First-principles data

cubic Rh [Fm3̄m, #225], relaxed (111)[112̄] shear, constant hydrostatic P = 8 GPa, stress and strain measured from the pressurized state; r2SCAN; strain enthalpy (at 1.4% shear strain) 1.3 meV/atom; strain enthalpy (at 3.5% shear strain) 7.7 meV/atom; strain enthalpy (at 7% shear strain) 29.4 meV/atom; strain enthalpy (at 10.5% shear strain) 61.9 meV/atom; strain enthalpy (at 12.2% shear strain) 80.7 meV/atom; strain enthalpy (at 14% shear strain) 100.5 meV/atom